Calculated properties

compound; case; method; remark; activation energy of the forward reaction from the local Arrhenius slope at 250 °C [eV]; log10(k_f/s⁻¹) at 250 °C; log10 of the reverse rate constant in s⁻¹ at 250 °C; E_A (Arrhenius) for volatile product desorption at 250 °C [eV]; log10 of the rate coefficient for desorption of the gaseous product in s⁻¹ at 250 °C
non-crystalline HfO2 with 6.7 surface OH groups per square nanometer; "reaction C7H8N* + H* → toluidine at a full inhibitor layer of p-toluidine (bound by toluidine + OH* → C7H8N* + H2O; 4.2 per nm²), 1.19 nm² surface unit cell"; transition-state theory on HSE06-D3(BJ)//r²SCAN+rVV10; "r2SCAN+rVV10 missed its lab check on layers' densities and losses; one patch of a glass that a learned potential made"; 0.57; 7.5; 11.1; 1.06; 8.8